Al/Nb co-substituted Pca2₁ HfO2 (Al on 6.25% of cation sites, Nb on 6.25% of cation sites), mechanically free, single Hf28Al2Nb2O64 SQS, monodomain, long axis as 1, polarization as 3, sign of P taken from the fluorite reference by PBEsol (remark: not checked against measurements) -> piezoelectric constant e33 -1.50 C m⁻², piezoelectric constant e31 -2.31 C m⁻², piezoelectric constant e32 -1.64 C m⁻², piezoelectric constant e15 -0.40 C m⁻², piezoelectric constant e24 0.74 C m⁻²
gas-phase reaction SiMe3(NHtBu) → SiMe3 + NHtBu by a collision-limit estimate on ωB97M(2)//PBE0-D3(BJ) (remark: not checked against measurements) -> log10 of the upper-bound first-order rate constant (s⁻¹) in the high-pressure limit at 200 °C -27.7, log10 of the upper-bound first-order rate constant (s⁻¹) in the high-pressure limit at 300 °C -19.4, log10 of the upper-bound first-order rate constant (s⁻¹) in the high-pressure limit at 400 °C -13.5
ferroelectric orthorhombic ZrO2, Pd atom occupying a Zr lattice site (Pd_Zr) by r2SCAN (remark: the spin is unsure) -> N_unpaired (q = +1) 1, N_unpaired (q = 0) 0.0, N_unpaired (q = -1) 1, N_unpaired (q = -3) 1, N_unpaired (q = -4) 0.0, on-site magnetic moment of Pd in the +1 charge state, integrated over the PAW sphere 0.12 Bohr magnetons
gaseous VO(NH2)2, name: diamidooxovanadium by ωB97X-D3(BJ) -> E_ZPE 1.465 eV, min. harmonic vib. freq. 114 1/cm, max. harmonic vib. freq. 3662 1/cm
InGaZnO4 in the amorphous state, O atom (neighbours Ga at 1.87 Å (which has 4 O), Zn at 1.88 Å (4 O), Zn at 1.92 Å (3 O); 2.94 Å from the defect) at an O vacancy (charge +1; the missing O was bonded to 3 In and 1 Zn; nearest metals In at 1.8 Å, Zn at 1.9 Å, In at 2.5 Å, In at 2.6 Å and Ga at 3.5 Å) by HSE06 on r²SCAN geometries (remark: not checked against measurements; a learned potential made the glass; this form is never the stable one in HSE06) -> ¹⁷O a_iso -48.9 MHz, principal value of A(¹⁷O) with the smallest magnitude -39.3 MHz, principal ¹⁷O HFCC (middle in magnitude) -39.4 MHz, largest-magnitude principal value of the ¹⁷O hyperfine tensor -67.9 MHz
vanadium on W's site in free-standing monolayer WSSe (Janus 2H) by HSE06 (remark: depends on the cell's size; such values missed their lab check) -> trap level E_t − E_v (0/+) -0.11 eV, trap depth E_c − E_t (0/+) 2.35 eV, (+1/0) charge transition level relative to the vacuum level -5.93 eV
the gas-phase dissociative ionization e⁻ + GeCl2(NH2)2 → GeCl(NH2)2⁺ + Cl + 2 e⁻ by B2GP-PLYP-D3(BJ)//ωB97X-D3(BJ) (remark: not checked against measurements) -> thermodynamic threshold energy at 0 K 10.88 eV
SiF2CH3* → CH3* + SiF2* on the Si-terminated C49-TiSi2(021) surface (a < c < b) by harmonic transition-state theory on rev-vdW-DF2 (remark: this method missed its lab check on barriers) -> base-10 logarithm of the forward reaction rate constant in s⁻¹ at 200 °C -0.1, base-10 logarithm of the forward reaction rate constant in s⁻¹ at 300 °C 2.0, base-10 logarithm of the forward reaction rate constant in s⁻¹ at 400 °C 3.6, 300 °C reverse rate constant per site at unit coverages, log10(k/s⁻¹) 1.0
gaseous triethylantimony (SbEt3), Sb atom (bonded to 3 C), isolated, in vacuum by HSE06 ΔSCF on r²SCAN+rVV10 geometries (remark: its lab check passed, but lacked some of these elements) -> Sb 3d5/2 chemical shift referenced to the antimony atom bonded to 3 H in the free SbH3 molecule -1.58 eV
wurtzite ZnO, C atom occupying an O lattice site (C_O), charge -1, spin 1/2, about C1 symmetry, nucleus: O with 4 Zn at 1.95 to 2.03 Å, 3.24 Å from the atom with the most spin, mean of 2 alike by PBEsol on HSE06 geometries -> isotropic part of the ¹⁷O hyperfine tensor -12.0 MHz, axial component of the ¹⁷O hyperfine tensor, (A∥ − A_iso)/2 -4.75 MHz, ¹⁷O quadrupole coupling constant 0.28 MHz, Voronoi atomic spin population ρ 0.029 electrons
gaseous CH2F, name: fluoromethyl radical by binary-encounter-Bethe (BEB) theory on Hartree-Fock orbitals with an ωB97M-V threshold (remark: not checked against measurements) -> total electron-impact ionization cross section at 70 eV 3.38 Å², total electron-impact ionization cross section at 100 eV 3.50 Å², total electron-impact ionization cross section at 200 eV 3.04 Å², total electron-impact ionization cross section at 500 eV 1.92 Å², total electron-impact ionization cross section at 1000 eV 1.20 Å²
L12 ScRh3, grain-boundary-free, perfectly rough surfaces (p = 0), orientationally averaged by r²SCAN+SOC + a Boltzmann size-effect model (remark: not checked against measurements; its bulk resistivity comes from a calculation that missed its lab check) -> resistivity at 295 K for a film thickness of 5 nm 23.3 μΩ·cm, resistivity at 295 K for a film thickness of 10 nm 19.3 μΩ·cm, resistivity at 295 K for a film thickness of 20 nm 17.3 μΩ·cm, resistivity at 295 K for a film thickness of 50 nm 16.0 μΩ·cm
SiO2(101) (α-cristobalite, 4.9 single silanols/nm²), reaction O-AlEt2* + H → O-AlEt(CH2CH2)* + H2 (hydrogen abstraction by a radical; following O-H* + AlEt3 → O-AlEt2* + C2H6; the grafted Al is bonded to one O and one OH of the surface), in-plane supercell area of 1.63 nm² by r²SCAN+rVV10 (remark: not checked against measurements) -> E_rxn (non-interacting reactants to non-interacting products) -0.41 eV, energy change on going from infinitely separated reactants to surface-bound products, before any desorb -0.44 eV, gaseous product desorption energy 0.03 eV
aqueous cleavage of the Si-O bond of Si(C2H5)(OH)2-OSiH3 (a cluster model of a low-k film or a silane's monolayer) by F⁻, associative pathway, 3 additional explicit waters, etchant concentration 1 mol/L by LC-ωPBE-D3(BJ)/SMD//B3LYP-D4 (remark: this method missed its lab check; the change with temperature is unreliable) -> decadic logarithm of the Eyring–Polanyi rate per bond in s⁻¹ at 80 °C with etchant at 1 mol dm⁻³ -0.6
gas-phase reaction SiHCl3 + NH3 → SiHCl2(NH2) + HCl by ωB97M(2)//PBE0-D3(BJ) -> ΔrH(298 K) 21.2 kJ/mol
gaseous Mo(CO)2(CNMe)⁻, doublet, anion of: dicarbonyl(methyl isocyanide)molybdenum by ωB97X-D3(BJ) -> Mo–C distance (center to ligand) 1.898 angstrom, minimum C-Mo-C angle 81 °, ∠(C–Mo–C)_max 85 °
Ru/a-Al2O3/Ru junction with (0001)-oriented electrodes, model's 4 O atoms bonded to two Al and one Ru in the amorphous Al2O3 in a stack by PBEsol on r²SCAN geometries (remark: atoms' shifts narrowly missed their lab check; one small model of the interface; the stack has a lower, rebuilt form; the shift's zero is unsure by a few tenths of an eV) -> average initial-state O 1s binding energy minus the mean value in the amorphous Al2O3 layer 3–5.5 Å from the metal -0.03 eV, minimum O 1s initial-state CLS with respect to the average line position 3–5.5 Å from the metal in a-Al2O3 -0.26 eV, maximum initial-state contribution to the O 1s binding-energy shift, measured from the mean line 3 to 5.5 Å into the amorphous Al2O3 from the metal 0.22 eV
aqueous-phase [Ti(SO3)(OH)2(H2O)2], distorted octahedral, singlet, ligand bound by 2 O; ligand, in any protonation state: sulfite by B3LYP-D4/C-PCM with no outer waters -> d_min(Ti–O_ligand) 1.963 angstrom, longest bond length from Ti to the ligand's O 2.029 Å, titanium–hydroxide bond length 1.811 angstrom, d_min(Ti–OH2) 2.131 angstrom, longest Ti–water bond distance 2.208 angstrom
SiH2OC(CH3)(CHC(CH3)(O)) adsorbed on Ni(111) by rev-vdW-DF2 (remark: some starts fell apart, so it may be short-lived) -> O–Si bond distance in the adsorbate 1.69 angstrom, longest Si–H bond in the adsorbed species 1.80 angstrom
Si2N2O in the amorphous state, reaction Si-N + NH3 → Si-NH2 + H-N of one molecule with one Si-N bond, at the bond site of the lowest-energy saddle point identified by r²SCAN+rVV10 (remark: barely checked against measurements; a learned potential made the glass; probably about 0.2 eV too low, to judge by coupled cluster on molecules) -> barrier to reaction from the molecule's energetically most favourable state beside the bond 0.45 eV
CoAl in Pm-3m, interstitial F, most stable site, F next to 2 Al and 2 Co, F taken from HF with release of H2 by r2SCAN (remark: not checked against measurements; run without spin, though r2SCAN would give the crystal moments) -> E_sol (no ZPE) 4.27 eV, dissolution energy including zero-point vibrational energy 4.23 eV
amorphous mixed oxide of indium, gallium and zinc in the atomic proportions 5:1:3, Zn atom (bonded to 4 O at 1.91 to 2.10 Å), defect-free, melt-quenched sample 3 by HSE06 on r²SCAN geometries (remark: such values missed their lab check; a learned potential made the glass) -> ⁶⁷Zn NQCC (C_Q) 34.2 MHz
β-Si3N4(0001) covered with NH2 (6.0 nm⁻²) and NH (6.0 nm⁻²), band of the N-H stretch of hydrogen-bonded NH2 bonded to two Si (the higher in wavenumber of 2 such; one mode per cell) at the reacting site after the step N-H* + MoCl5 → N-MoCl4* + HCl, in-plane cell area of 1.5 nm² by rev-vdW-DF2 (remark: such values missed their lab check in r2SCAN+rVV10; the product may have lower forms) -> ω_harm 3054 1/cm
zirconium film strained to the in-plane lattice constant of bare ZrN(100) by r²SCAN+rVV10 (remark: this method missed its lab check on wetting) -> film growth energy per atom for ML 1 with unstrained bulk metal as the reference (negative sign = wetting) -0.08 eV, ΔE_f (ML 2) per atom vs. unstrained bulk metal -0.01 eV, ΔE_f (ML 3) per atom vs. unstrained bulk metal 0.04 eV, Δγ for the first monolayer, bulk-metal reference -0.12 J/m2, binding energy per atom of the first monolayer relative to free atoms (positive = bound) 6.04 eV